Simulation summary

| Formula | Space group | Theory | Calculated band gap [eV] |
|---|---|---|---|
| ClMg₂O₄V | Pbcm, #57 | DFT-r2SCAN | 3.45 |